According to r²SCAN, Ba2Mg3Ge (R-3m) (remark: without LO-TO splitting) has a top optical phonon of 267 cm-1.